Computed values

| Compound | Space group | System | Functional | Remark | Closest nitrogen–silicon distance, charge state -1 [Å] | off-centre displacement of the N atom at charge -1 [Å] | Closest nitrogen–silicon distance, charge state -3 [Å] | off-centre displacement of the N atom at charge -3 [Å] | Closest nitrogen–silicon distance, charge state -5 [Å] | off-centre displacement of the N atom at charge -5 [Å] |
|---|---|---|---|---|---|---|---|---|---|---|
| β-MoSi2 | P6222 | N atom occupying a Si lattice site | HSE06 | this charge state isn't settled | 1.71 | 1.21 | 1.72 | 1.81 | 1.73 | 1.74 |